Computed values

Crystal	Symmetry	Functional	Net moment [μB per atom]
Ti2Ta	P-1	r²SCAN	0.02
ScMgNiRh	F-43m	r²SCAN	0.00
In3SiSr4	Pmm2, orthorhombic	r²SCAN	0.00
AgRuO4	I41/a	r²SCAN	0.00
Mn2HfSe4	P4122	r²SCAN	0.00
NaCoPO4	P21/c	r2SCAN+U	0.00
Al3NbNi12	P4/mmm, tetragonal	r²SCAN	0.10
Sr4MoO6	C2/c	r2SCAN+U	0.00
InPu2F8	Cm	r²SCAN	0.82
C12H12CuN2O6	Cc	r2SCAN+rVV10	0.00
AlMoV2	P4/mmm, tetragonal	r²SCAN	0.00
Ce6O12Pa	R-3, rhombohedral	r2SCAN+U	0.26
Sr3ZnRu2O9	P21/c	r²SCAN	0.00
La2CoGaC	P4/mmm	r²SCAN	0.00
O6PuRb5	C2/m, monoclinic	r2SCAN+U	0.08
Ga4MnRh5	P4/mmm, tetragonal	r²SCAN	0.47
MnPd14Sn	P4/mmm, tetragonal	r²SCAN	0.40
InTi6Zn	Pm-3, cubic	r²SCAN	0.00
Al2Y2Zn	Immm, orthorhombic	r²SCAN	0.20
Co3Ni2Pd2	C2/m, monoclinic	r²SCAN	1.14
HfSc14Zr	Amm2, orthorhombic	r²SCAN	0.49
O6RuTeZn	P42nm, tetragonal	r²SCAN	0.00
Br8Li2PaSr	P-1, triclinic	r2SCAN+rVV10	0.08
NiPdRh4	P4/mmm, tetragonal	r²SCAN	0.56